La-Cu-Ga compound La2Cu5Ga (space group #63) by r2SCAN → CIE 1976 lightness 79, CIE a* 5, CIE 1976 b* coordinate 2, C* (CIELAB color) 5
praseodymium copper bromide Pr4CuBr5 (space group #12) by r2SCAN+rVV10 → CIE 1976 lightness 50, CIE a* -3, CIE 1976 b* coordinate -4, C* (CIELAB color) 4
Sr-Ir-Ga compound SrIrGa (space group #12) by r2SCAN → CIE 1976 lightness 73, CIE a* -1, CIE 1976 b* coordinate -2, C* (CIELAB color) 3
Mg2RuGa3 (space group Cmcm) by r2SCAN → CIE 1976 lightness 75, CIE a* 1, CIE 1976 b* coordinate -1, C* (CIELAB color) 1
Zr3SiO (space group #63) by r2SCAN → CIE 1976 lightness 77, CIE a* -2, CIE 1976 b* coordinate 6, C* (CIELAB color) 7
Zr-Rh-Pt compound ZrRhPt (space group #194) by r2SCAN → CIE 1976 lightness 79, CIE a* 0.00, CIE 1976 b* coordinate 0.00, C* (CIELAB color) 1
magnesium nickel boride Mg3Ni7B2 (space group #166) by r2SCAN → CIE 1976 lightness 82, CIE a* -1, CIE 1976 b* coordinate 10, C* (CIELAB color) 10
La4IrSe2S (space group P2/m) by r2SCAN+rVV10 → CIE 1976 lightness 56, CIE a* -2, CIE 1976 b* coordinate -13, C* (CIELAB color) 13